Computed values

* ordered In₀.₅Al₀.₅Sb₀.₂₅As₀.₅P₀.₂₅ (No. 25), 1 + 1 superlattice: GGA-PBE P–neighbour distance averaged over the 4 closest atoms 2.519 Å